Computed values

[r2SCAN+rVV10] amorphous SiO₂ surface with an OH density of 4.1 nm⁻², (1,3-cyclohexadiene)(p-cymene)ruthenium adsorbed on a full inhibitor layer of (dimethylamino)trimethylsilane (bound by SiMe3(NMe2) + H* → SiC3H9* + C2H7N; 2.8 per nm²), A = 1.45 nm² per cell (remark: not checked against measurements; one patch of a glass that a learned potential made; the slab has a lower form): molecular adsorption energy (negative if bound) = -0.68 eV
[optB88-vdW//r2SCAN+rVV10] pristine Ru(0001), bis(ethylcyclopentadienyl)ruthenium adsorbed on a full inhibitor layer of trimethoxy(propyl)silane (bound by Si(nPr)(OMe)3 → SiC6H15O3* + ½ H2; 1.9 per nm²), A = 1.57 nm² per cell (remark: not checked against measurements): molecular adsorption energy (negative if bound) = -1.08 eV
[r2SCAN+rVV10] pristine W(110), HfCl4 adsorbed on a full inhibitor layer of isopropanol (bound by iPrOH → C3H7O* + ½ H2; 4.0 per nm²), A = 1.48 nm² per cell (remark: not checked against measurements; it binds more strongly between the inhibitors): molecular adsorption energy (negative if bound) = -0.38 eV